{"formula": "hafnium oxide", "sg": "Pca21", "case": "Sr–Sr complex (SrHf–SrHf), charge -1, spin 1/2, about C1 symmetry", "xc": "DFT-HSE06", "remark": "the electron may be partly the host's own", "net spin magnetization summed over all Hf sites [electrons]": -0.02, "net spin magnetization summed over all O sites [electrons]": 0.99, "net spin magnetization summed over all Sr sites [electrons]": 0.02}